Computed values

formula & symmetry & functional & volume [Å³ per atom] \\
\hline
NiPdPt4Ge3 (nickel palladium platinum germanide) & Pm & DFT-PBE & 15.4 \\
zinc-blende gallium(III) antimonide & F-43m & DFT-PBE & 29.9 \\